aqueous [Sn(NH3)4]²⁺, distorted seesaw, singlet / B3LYP-D4/C-PCM with no outer waters / shortest bond length from Sn to ammonia 2.319 Å / longest bond length from Sn to ammonia 2.490 Å